Simulation summary

compound  space group  theory  energy of mixing from NaTl3Br4 and NaK3Br4 in the Cmmm structure [meV/atom]
orthorhombic TlK₂NaBr₄  Cmmm, #65  LAK  -8.804